Simulation summary

Ba₂Pt₆AlP (space group No. 166), (112̄0) slab, 9.8-Å-thick slab by HSE06 -> density of states within about 0.2 eV of the Fermi energy 0.422 states/eV per atom
Sr2GeO4 (space group P21/c), P substituting for O (site 1 of 4), 1 in 16 by LDA -> total spin magnetic moment of the cell 1 μ_B, largest atomic spin magnetic moment 0.586 μ_B
In₅GaP₆ (space group No. 5) by GGA-PBEsol -> lowest q = 0 optical phonon frequency ν_opt (minus sign if imaginary) 65.66 cm⁻¹
PdNiCu2 (space group R-3m), (11-20) surface, 5.2 Å film by HSE06 -> theoretical band gap 0.00 eV
tetragonal SrHfO₃, substitutional tantalum impurity at the hafnium site (Ta_Hf), doped with 12.5% tantalum by HLE17 (remark: doubtful) -> total spin magnetic moment of the cell 1.004 μ_B, largest atomic spin magnetic moment 0.575 μ_B
HfS₃ (space group No. 11), substitutional copper impurity at the sulfur site (Cu_S) (site 1 of 3), 1 of 24 replaced by r2SCAN+rVV10 (remark: doubtful: it includes the strain energy of another functional's geometry) -> substitution energy 1.18 eV
Si₂C (space group No. 119), (1 0 0) slab, 9.7-Å-thick slab by MS0 -> density of states within about 0.2 eV of the Fermi energy 0.126 states/eV per atom
YZrCo₂ (space group No. 123) by GGA-PBEsol -> formation enthalpy -0.23 eV atom⁻¹
Ru3Co2Ni2 (space group Cm), (010) surface, 5.1 Å film by HSE06 (remark: doubtful: the run may have ended in a false, metastable or unconverged electronic or spin state) -> workfunction 4.16 eV
MgCdSSe (space group No. 8), (0 1 0) slab, 8.3-Å-thick slab by r²SCAN -> electron affinity (EA) 3.64 eV
BiRhF₆ (space group No. 148), substitutional silicon impurity at the bismuth site (Si_Bi), 1 of 4 replaced by r2SCAN+D3(BJ) -> theoretical max. energy gap near E_F 0.469 eV, theoretical HOMO-LUMO gap 0.000 eV
Ag₂GaS₃ (space group No. 9) by HSEsol -> density of states within about 0.4 eV of the Fermi energy 0.404 states/eV per atom
GaBP₂ (space group No. 156), (112̄0) slab, 3.5-Å-thick slab by MS0 -> theoretical direct band gap 1.891 eV
wurtzite MgSe (space group No. 186), substitutional rhodium impurity at the magnesium site (Rh_Mg), 1 of 24 replaced by HSE06 (remark: doubtful: it includes the strain energy of another functional's geometry) -> substitution energy 3.23 eV
BaAuO₂ (space group No. 166), (112̄0) slab, 6.3-Å-thick slab by r²SCAN -> mean nearest-neighbour distance 2.075 Å, extent of the slab's atomic coordinates along the surface normal 3.978 Å, minimum interatomic distance 1.889 Å
Ta₄TiVO₁₂ (space group No. 8) by HSE06 -> theoretical band gap 0.00 eV